r²SCAN+rVV10 gives P213 CoSi(110) on I-42d AgInS2(101) (remark: this method failed a lab check: work of separation) an ideal work of separation (W_sep) of 1.39 J m-2. r²SCAN+rVV10 gives Fm-3m Co2MnSi(111) on Fm-3m Au(100), fit 3 an ideal work of separation (W_sep) of 3.35 J m-2, a closest atomic contact across the interface of 2.55 angstrom and a ΔΦ (Co2MnSi relative to Au) of -0.950 eV. r²SCAN+rVV10 gives Pnma MoO3(100) on Fm-3m CdO(100) an ideal work of separation (W_sep) of 0.562 J m-2, a closest atomic contact across the interface of 2.51 angstrom and an interfacial dipole energy of 2.29 eV. r²SCAN+rVV10 gives R-3c LaCuO3(11-20) on P4/nmm TaMoN(001) an ideal work of separation (W_sep) of 3.77 J m-2, a closest atomic contact across the interface of 1.89 angstrom and a ΔΦ (LaCuO3 relative to TaMoN) of 3.23 eV. r²SCAN+rVV10 gives Pt(111) [Fm-3m] deposited on Rb2Te(111) [Fm-3m] (remark: this method failed a lab check: work of separation) an ideal work of separation (W_sep) of 1.05 J m-2. r²SCAN+rVV10 gives a film of Cr(110) on Y2O3(110) (remark: this method failed a lab check: a work of adhesion's change between two substrates) a separation work of 1.39 J m-2, an interfacial work of adhesion (bounded above by 2γ of the metal) of 1.39 J m-2 and an angle of contact of 124 degrees. r²SCAN+rVV10 gives Ta(110) on HfO2(101) (tetragonal zirconia structure) (remark: this method failed a lab check: a work of adhesion's change between two substrates) a separation work of 2.31 J m-2, an interfacial work of adhesion (bounded above by 2γ of the metal) of 2.31 J m-2 and an angle of contact of 101 degrees. r²SCAN+rVV10 predicts that GeTe(11-20) [R3m] deposited on Ca2Nb2O7(110) [Fd-3m] has an ideal work of separation (W_sep) of 0.371 J m-2, a closest atomic contact across the interface of 1.92 angstrom and an interfacial dipole energy of 1.16 eV.